DFT results

VNiGa$_{2}$ (P4/mmm, No. 123) | r2SCAN | ω$_{p}$ 2.97 eV | root mean square (RMS) electron velocity on the Fermi surface 2.90 ×10⁵ m/s | electrical resistivity times electron MFP 18.5 ×10⁻¹⁶ Ω m²
UWC$_{2}$ (Pnma, No. 62) | r2SCAN | ω$_{p}$ 1.87 eV | root mean square (RMS) electron velocity on the Fermi surface 1.73 ×10⁵ m/s | electrical resistivity times electron MFP 25.9 ×10⁻¹⁶ Ω m² | minimum plasma energy ħω_p 1.24 eV | Drude plasma energy (maximum over directions) 2.35 eV | resistivity scaling figure of merit ρλ for the best axis 16.2 ×10⁻¹⁶ Ω m²
RbTlSb (C2/m, No. 12) | r2SCAN+rVV10 | ω$_{p}$ 1.41 eV | root mean square (RMS) electron velocity on the Fermi surface 4.36 ×10⁵ m/s | electrical resistivity times electron MFP 115 ×10⁻¹⁶ Ω m² | minimum plasma energy ħω_p 1.00 eV | Drude plasma energy (maximum over directions) 1.68 eV | resistivity scaling figure of merit ρλ for the best axis 83.2 ×10⁻¹⁶ Ω m²
Y4Bi3 (I-43d) | r2SCAN+rVV10 | ω$_{p}$ 0.98 eV | root mean square (RMS) electron velocity on the Fermi surface 2.07 ×10⁵ m/s | electrical resistivity times electron MFP 118 ×10⁻¹⁶ Ω m² | transport spin polarization 82 %
LaMgCu (P-62m) | r2SCAN | ω$_{p}$ 3.20 eV | root mean square (RMS) electron velocity on the Fermi surface 3.20 ×10⁵ m/s | electrical resistivity times electron MFP 16.6 ×10⁻¹⁶ Ω m² | minimum plasma energy ħω_p 2.94 eV | Drude plasma energy (maximum over directions) 3.66 eV | resistivity scaling figure of merit ρλ for the best axis 13.4 ×10⁻¹⁶ Ω m²
Fe3IrPt2 (P4/mmm) | r2SCAN | ω$_{p}$ 3.50 eV | root mean square (RMS) electron velocity on the Fermi surface 3.54 ×10⁵ m/s | electrical resistivity times electron MFP 15.1 ×10⁻¹⁶ Ω m² | minimum plasma energy ħω_p 3.17 eV | Drude plasma energy (maximum over directions) 4.07 eV | resistivity scaling figure of merit ρλ for the best axis 11.6 ×10⁻¹⁶ Ω m²
Cu$_{2}$SeCl$_{2}$ (C2/c, No. 15) | r2SCAN | ω$_{p}$ 2.21 eV | root mean square (RMS) electron velocity on the Fermi surface 2.66 ×10⁵ m/s | electrical resistivity times electron MFP 28.4 ×10⁻¹⁶ Ω m² | minimum plasma energy ħω_p 1.30 eV | Drude plasma energy (maximum over directions) 2.60 eV | resistivity scaling figure of merit ρλ for the best axis 21.4 ×10⁻¹⁶ Ω m²
TiPdGe (P63mc) | r2SCAN | ω$_{p}$ 2.48 eV | root mean square (RMS) electron velocity on the Fermi surface 4.18 ×10⁵ m/s | electrical resistivity times electron MFP 36.2 ×10⁻¹⁶ Ω m² | minimum plasma energy ħω_p 2.13 eV | Drude plasma energy (maximum over directions) 2.64 eV | resistivity scaling figure of merit ρλ for the best axis 34.3 ×10⁻¹⁶ Ω m²
Y$_{3}$RhCu$_{2}$ (P4/mmm, No. 123) | r2SCAN | ω$_{p}$ 4.46 eV | root mean square (RMS) electron velocity on the Fermi surface 4.83 ×10⁵ m/s | electrical resistivity times electron MFP 13.3 ×10⁻¹⁶ Ω m² | minimum plasma energy ħω_p 3.56 eV | Drude plasma energy (maximum over directions) 4.85 eV | resistivity scaling figure of merit ρλ for the best axis 11.4 ×10⁻¹⁶ Ω m²
Ni$_{2}$Pt (Pnma, No. 62) | r2SCAN | ω$_{p}$ 5.44 eV | root mean square (RMS) electron velocity on the Fermi surface 4.56 ×10⁵ m/s | electrical resistivity times electron MFP 9.26 ×10⁻¹⁶ Ω m² | minimum plasma energy ħω_p 4.63 eV | Drude plasma energy (maximum over directions) 6.67 eV | resistivity scaling figure of merit ρλ for the best axis 6.10 ×10⁻¹⁶ Ω m²
WNiRhPt$_{3}$ (Cmcm, No. 63) | r2SCAN | ω$_{p}$ 3.96 eV | root mean square (RMS) electron velocity on the Fermi surface 3.48 ×10⁵ m/s | electrical resistivity times electron MFP 11.7 ×10⁻¹⁶ Ω m² | minimum plasma energy ħω_p 2.34 eV | Drude plasma energy (maximum over directions) 5.95 eV | resistivity scaling figure of merit ρλ for the best axis 5.52 ×10⁻¹⁶ Ω m²
BaRh$_{2}$GaSn (I4mm, No. 107) | r2SCAN | ω$_{p}$ 3.54 eV | root mean square (RMS) electron velocity on the Fermi surface 5.38 ×10⁵ m/s | electrical resistivity times electron MFP 22.4 ×10⁻¹⁶ Ω m² | minimum plasma energy ħω_p 2.84 eV | Drude plasma energy (maximum over directions) 4.65 eV | resistivity scaling figure of merit ρλ for the best axis 13.5 ×10⁻¹⁶ Ω m²
Ag2PSe4 (Cmcm) | r2SCAN | ω$_{p}$ 2.57 eV | root mean square (RMS) electron velocity on the Fermi surface 3.22 ×10⁵ m/s | electrical resistivity times electron MFP 27.3 ×10⁻¹⁶ Ω m² | minimum plasma energy ħω_p 1.17 eV | Drude plasma energy (maximum over directions) 3.39 eV | resistivity scaling figure of merit ρλ for the best axis 17.1 ×10⁻¹⁶ Ω m²
Pd$_{4}$Pt$_{3}$Cu$_{2}$ (C2/m, No. 12) | r2SCAN | ω$_{p}$ 4.71 eV | root mean square (RMS) electron velocity on the Fermi surface 3.04 ×10⁵ m/s | electrical resistivity times electron MFP 7.95 ×10⁻¹⁶ Ω m² | minimum plasma energy ħω_p 3.46 eV | Drude plasma energy (maximum over directions) 5.85 eV | resistivity scaling figure of merit ρλ for the best axis 5.66 ×10⁻¹⁶ Ω m²
Hf2ZnN (P63/mmc) | r2SCAN | ω$_{p}$ 3.90 eV | root mean square (RMS) electron velocity on the Fermi surface 4.98 ×10⁵ m/s | electrical resistivity times electron MFP 17.4 ×10⁻¹⁶ Ω m² | minimum plasma energy ħω_p 2.69 eV | Drude plasma energy (maximum over directions) 4.38 eV | resistivity scaling figure of merit ρλ for the best axis 14.1 ×10⁻¹⁶ Ω m²
PtAg2Zn3 (Cmmm) | r2SCAN | ω$_{p}$ 7.44 eV | root mean square (RMS) electron velocity on the Fermi surface 10.6 ×10⁵ m/s | electrical resistivity times electron MFP 9.72 ×10⁻¹⁶ Ω m² | minimum plasma energy ħω_p 7.13 eV | Drude plasma energy (maximum over directions) 7.62 eV | resistivity scaling figure of merit ρλ for the best axis 9.28 ×10⁻¹⁶ Ω m²